First-principles data

[r²SCAN] Ti3Cr2Ge3 (P63/mcm): largest local spin moment inside an integration sphere = 2.58 μ_B, mean spin splitting ⟨ΔEs⟩ of the filled bands (topmost 1 eV) = 0.072 eV, mean spin-splitting energy over the first 1 eV of the unoccupied bands = 0.039 eV, max. current spin polarization P_max = 0.0 %, altermagnetic stabilisation energy, min E_other − min EAM = 36 meV per magnetic atom
[r²SCAN+U] Ba3CuNb2O9 (C2/m): largest local spin moment inside an integration sphere = 0.74 μ_B
[r²SCAN+U] NiSn2F6 (C2/c): largest local spin moment inside an integration sphere = 1.75 μ_B
[r²SCAN] Li3CeZr2S6 (C2/m): largest local spin moment inside an integration sphere = 0.94 μ_B
[r²SCAN] Pa2S3 (Pnma): largest local spin moment inside an integration sphere = 0.96 μ_B, altermagnetic stabilisation energy, min E_other − min EAM = -7.2 meV per magnetic atom
[r²SCAN] CoNiIr2 (Cm): largest local spin moment inside an integration sphere = 1.92 μ_B
[r²SCAN+U+rVV10] Co(AsF6)2 (P-1): largest local spin moment inside an integration sphere = 2.66 μ_B
[r²SCAN+U] Ra2YPuO6 (Fm-3m): largest local spin moment inside an integration sphere = 2.77 μ_B
[r²SCAN] MgMnPt2 (I4/mmm): largest local spin moment inside an integration sphere = 4.10 μ_B
[r²SCAN+rVV10] K2YUSe4 (P2/m): largest local spin moment inside an integration sphere = 2.66 μ_B
[r²SCAN+U] CaTiO(PO4) (C2/c): largest local spin moment inside an integration sphere = 0.67 μ_B, altermagnetic stabilisation energy, min E_other − min EAM = -0.6 meV per magnetic atom
[r²SCAN+U] Ba3CaMo2O9 (C2): largest local spin moment inside an integration sphere = 0.48 μ_B, altermagnetic stabilisation energy, min E_other − min EAM = -23 meV per magnetic atom
[r²SCAN] LiGdNiSn (F-43m): largest local spin moment inside an integration sphere = 7.09 μ_B
[r²SCAN] MnCoRh6 (P4/mmm): largest local spin moment inside an integration sphere = 3.70 μ_B
[r²SCAN+rVV10] RbPaSe2 (R-3m): largest local spin moment inside an integration sphere = 1.36 μ_B
[r²SCAN] LaMn4Ga8 (I4/mmm): largest local spin moment inside an integration sphere = 3.42 μ_B, altermagnetic stabilisation energy, min E_other − min EAM = -31 meV per magnetic atom
[r²SCAN+U] Sr3MnTiO7 (I4mm): largest local spin moment inside an integration sphere = 2.57 μ_B
[r²SCAN] VCu2Au8 (C2/m): largest local spin moment inside an integration sphere = 2.28 μ_B
[r²SCAN] Na3MnNp2N6 (C2/m): largest local spin moment inside an integration sphere = 3.32 μ_B
[r²SCAN] Y3FeGe3 (C2/m): largest local spin moment inside an integration sphere = 2.59 μ_B
[r²SCAN] Nb2CoIr5 (Amm2): largest local spin moment inside an integration sphere = 1.60 μ_B
[r²SCAN+rVV10] Tl3Bi3UTe8 (R-3m): largest local spin moment inside an integration sphere = 2.19 μ_B
[r²SCAN] Sc2ZrTiO (P4/mmm): largest local spin moment inside an integration sphere = 1.07 μ_B
[r²SCAN+U] CaMgMnF6 (P-31c): largest local spin moment inside an integration sphere = 4.32 μ_B, mean spin splitting ⟨ΔEs⟩ of the filled bands (topmost 1 eV) = 0.001 eV, mean spin-splitting energy over the first 1 eV of the unoccupied bands = 0.002 eV, altermagnetic stabilisation energy, min E_other − min EAM = 0.1 meV per magnetic atom